First-principles data

When Cu3NpBr8 in R-3m is calculated with r2SCAN+rVV10, the density of states at the Fermi level with spin-orbit coupling is 0.65 per eV per atom.
We ran r²SCAN on Sc6AgAl5 in Cmmm (remark: metallic, and in good metals electrons carry most of the heat) and found that its B/G ratio is 2.11, its longitudinal speed of sound is 6.09 km s⁻¹, its transverse speed of sound is 3.28 km s⁻¹, its Debye sound velocity v_D is 3.66 km s⁻¹, its θ_Debye is 405 K and its κ_ph,min is 0.97 W m⁻¹ K⁻¹.
We ran r²SCAN on Zn4GaAl7 in P-3m1 and found that its DOS(E_F) is 0.34 per eV per atom.
When LaMoF6 in C2/m is calculated with HSE, the computed E_gap is 4.3 eV.
We ran r²SCAN on La2Pd4GeSb3 in P-4m2 and found that its lanthanum 5d density of states at the Fermi energy per eV per lanthanum atom is 0.49, its lanthanum 4f density of states at the Fermi energy per eV per lanthanum atom is 0.10, its palladium 4d density of states at the Fermi energy per eV per palladium atom is 0.25, its germanium 4s density of states at the Fermi energy per eV per germanium atom is 0.071, its germanium 4p density of states at the Fermi energy per eV per germanium atom is 0.37 and its antimony 5s density of states at the Fermi energy per eV per antimony atom is 0.043.
We ran r²SCAN on Ca2RhRuO6 in P2_1/c and found that its cell volume per atom is 11 Å^3/atom.
When Rb3Cr2NpSe6 in C2/m is calculated with r2SCAN+rVV10, the electron DOS mass m_de is 3.0 m_e, the 300 K effective density of conduction-band states N_C is 1.3e+20 per cm³, the spacing of the two lowest conduction bands in the spin channel of the CBM is 0.02 eV, the energy distance to the bottom of the conduction band of opposite spin is 0.70 eV, the hole mass is 4.6 m_e and the hole density-of-states effective mass is 4.6 m_e.
When Ti2Pd3Zn in P4mm is calculated with r²SCAN, the interband contribution to ε_2 at 3 eV is 20 and the interband contribution to ε_2 at 5 eV is 9.6.
We ran r2SCAN+U on Li4LaCu3F12 in Im-3 and found that its lightness in the CIE L*a*b* color space is 29, its a* value is 0.00, its CIELAB b* is -1 and its C* (CIELAB color) is 1.
When ScCoRu2C in P4/mmm is calculated with HSE, the computed E_gap is 0.0 eV.
We ran r²SCAN on Hf2Pd3Pt in P4mm and found that its plasma frequency ω_p is 4.48 eV, its RMS Fermi velocity is 4.79 ×10⁵ m/s, its ρ·λ is 12.9 ×10⁻¹⁶ Ω m², its ω_p,min is 3.65 eV, its largest principal plasma frequency is 4.84 eV and its ρλ product along the best axis is 11.4 ×10⁻¹⁶ Ω m².
We ran HSE on C12H16Br2CuN2O3 in P-1 and found that its size of the largest magnetic moment inside any copper atomic sphere is 0.71 μ_B.